crystal, symmetry, case, theory, remark, result
the reaction Al(CH3CH(CH2)CH3)3Cl* + RuCl(CO)3* → Al(CH3CH(CH2)CH3)2Cl* + Ru(CH3CH(CH2)CH3)Cl(CO)3* on Al/Ru-terminated RuAl(110), -, -, optB88-vdW//rev-vdW-DF2, this method puts whole depositions too far uphill; a ligand is bound by another atom than usual, ΔEr (each adsorbed species calculated separately) -0.93 eV
Ru, P63/mmc, "Mn-O pair (Mn on Ru's site and interstitial O), 96-site supercell", PBEsol on rescaled r2SCAN geometries, "not checked against measurements; the functionals find different magnetic states; only an order of magnitude, with no vibrational entropy", "common logarithm of the equilibrium pair formation constant at 100 °C (pairs over the product of unbound solutes, each normalised per host atom, at infinite dilution) 14.6; common logarithm of the equilibrium pair formation constant at 400 °C (pairs over the product of unbound solutes, each normalised per host atom, at infinite dilution) 8.1"
gas-phase dissociative ionization e⁻ + SnCl2(OEt) → SnCl(OEt) + Cl⁺ + 2 e⁻, -, -, CCSD(T)//ωB97X-D3(BJ), not checked against measurements, 0 K thermochemical limit for the reaction 14.63 eV
α-Al2O3, "R-3c, rhombohedral", "Si_Al–Ge_Al, charge +1, spin 1/2, about C1 symmetry, nucleus: O with 3 Al at 1.84 to 1.94 Å and 1 Ge at 2.14 Å, 2.14 Å from the atom with the most spin", PBEsol on HSE06 geometries, this charge is never the stable one, ¹⁷O A_iso -63.3 MHz; anisotropic ¹⁷O hyperfine coupling constant b (A∥ = a + 2b) -12.3 MHz; ¹⁷O NQCC 2.33 MHz; local spin population from Voronoi analysis 0.080 electrons
zinc blende GaN co-doped with 12.5% Zn and 12.5% Ge on the cation sites, -, "fully relaxed Ga36Zn6Ge6N48 supercell, one special quasi-random structure", HSE06 on r2SCAN+rVV10 geometries, not checked against measurements, relative energy (wurtzite phase = 0) -15.9 meV per formula unit
monoclinic Ga2O3, -, "Zn_Ga–Ca_Ga, charge -1, spin 1/2, on the Ga site with 4 O at a mean 1.84 Å and the Ga site with 6 O at a mean 2.00 Å, about C1 symmetry, nucleus: Ca with 6 O at 2.18 to 2.32 Å, part of the defect, 2.24 Å from the atom with the most spin", DD-PBE0 on HSE06 geometries, -, ⁴³Ca quadrupolar coupling constant CQ 3.08 MHz; local spin population from Voronoi analysis -0.003 electrons
aqueous equilibrium [Ce(H2O)9]⁴⁺ + C2H6O7P2²⁻ ⇌ [Ce(C2H6O7P2)(H2O)7]²⁺ + 2 H2O, -, "ligand, in any protonation state: 1-hydroxyethane-1,1-diphosphonate", PBE0-D3(BJ)/SMD//B3LYP-D4 with 12 explicit outer waters, the same calculation in ωB97M-V/SMD missed its lab check; the method's mean absolute error on like measurements is 3.3 log units, log₁₀ K_bind (25 °C) 15.1
amorphous indium-gallium oxide (2:1 In:Ga), -, "O atom (bonded to 2 In and 2 Ga; 2.92 Å from the defect) at interstitial H (charge +1; as a hydroxyl; nearest metals Ga at 2.4 Å, Ga at 2.4 Å, Ga at 2.4 Å, In at 2.8 Å and In at 2.9 Å)", HSE06 on r2SCAN geometries, such values missed their lab check; a learned potential made the glass, ¹⁷O C_Q 1.71 MHz
amorphous InGaZnO4 with 6.9 OH per nm², -, "band of the Ga-O stretch of O bonded to Ga and Mo (mixed with the Mo-O stretch of O bonded to Ga and Mo; one mode per cell) at the reacting site before the step O-H* + O-MoO2Cl* → (O)2MoO2* + HCl (earlier: MoO2Cl2 binds at O-H and loses Cl as HCl), 1.2 nm² cell", rev-vdW-DF2, "one small patch, and a learned potential made the glass", average length of the stretching bonds 1.846 angstrom
aqueous-phase intermediate of Si-N bond breaking in cluster Si(OH)3-NH2 (Si3N4 model) by HF2⁻, -, "6 further explicit waters, etchant at 1 mol/L, associative path; at this point: adduct", B3LYP-D4/C-PCM, -, "Si–N distance to the leaving group 1.962 angstrom; Si–F distance to the incoming group 1.725 angstrom; ∠(new bond, bond to LG) 177 degrees"
fluorinated monoclinic HfO2(-111) surface at a F coverage of 18.3 nm⁻², -, "reaction HfH* + F* + H2(g) → HfH2* + HF(g) at a top Hf atom (originally bonded to 6 F; already out on the surface, 6.3 Å from its lattice site), on a reconstructed surface, cell area 1.31 nm²", rev-vdW-DF2//r2SCAN+rVV10, "not checked against measurements; includes a rearrangement of the surface; the surface has many rebuilt forms, and lower ones may exist; the surface is metastable, as it has a lower form", energy change on ligand uptake 1.99 eV
W_Ti-doped cubic SrTiO3 (Pm-3m) at 12.5% Ti-site occupancy (2.1×10^21 cm^-3), -, "periodic dopants in charge state q = 0, undoped lattice parameters from r2SCAN, w/o SOC", HSE06 on r2SCAN geometries, not checked against measurements, "mean position of the second-lowest majority-spin-channel W-d state in the conduction band with respect to the valence-band top 3.90 eV; onset of the second-lowest majority-spin W d-derived conduction-band level above the VBM 3.88 eV; top of the next-to-lowest majority-spin-channel W d band inside the conduction band, referenced to the VBM 3.92 eV; electron occupancy of the next-to-lowest majority-spin W d level lying in the conduction band 0.0 %; W character of the second-lowest majority-spin W d resonance in the conduction band 44 %"
"SiOCN (amorphous, 11 at% H, model formula Si40O40N18C10H14)", -, "reaction Si-C + HCl → Si-Cl + H-C of one molecule with one Si-C bond, 1.98 Å bond selected for a low-energy activated complex, first shell of 3 O and 1 C for the attacked Si, 2 H and 2 Si for the leaving C, Si–C–neighbor angles 101°, 102°, 140°", PBE0-D3(BJ) on r2SCAN+rVV10 geometries, "barely checked against measurements; the glass is a bond-switching model; probably about 0.2 eV too low, to judge by coupled cluster on molecules; a higher saddle may lie on the way", Ea (from the molecule's lowest state next to the bond) 0.51 eV
low-cristobalite SiO2(101) (single-silanol coverage: 4.9 nm⁻²), -, "band of the bend of OH bonded to Hf (the higher in wavenumber of 2 such; one mode per cell) at the reacting site after the step O-Hf(NEtMe)(OH)2* + H2O → O-Hf(OH)3* + HNEtMe (earlier: Hf(NEtMe)4 binds at O-H and loses NEtMe as HNEtMe, then H2O replaces the grafted group's NEtMe with OH, releasing HNEtMe (twice)), 1.6 nm² surface cell", GGA-PBEsol, "not checked against measurements; the product may have lower forms; less sure, as it couples to atoms that were held", infrared intensity per cell for polarization perpendicular to the surface 13 km/mol
N on O's site near the interface of amorphous Al2O3 on amorphous InGa3Zn2O8, -, "1.1 Å into the amorphous InGa3Zn2O8 from interface 1, at a site bonded to 2 Ga + 1 In", r²SCAN, one site in one model; a metastable level in HSE06; the glass itself may hold the carrier; includes a wider rearrangement of the stack; not converged with the cell's size; the same calculation in HSE06 missed its lab check, +2/+1 trap level above the valence band edge of amorphous InGa3Zn2O8 1.49 eV; +1/0 trap level above the valence band edge of amorphous InGa3Zn2O8 1.30 eV
diamond cubic Si, Fd-3m, "Au on Si's site next to interstitial H, in its lowest form at each charge", DD-r2SCAN, the spin is unsure, (0/-) thermodynamic transition level above the valence band edge 0.63 eV; pressure coefficient of the (0/-1) transition level relative to the valence band maximum -8 meV/GPa; d[EC − ε(0/-1)]/dP -9 meV/GPa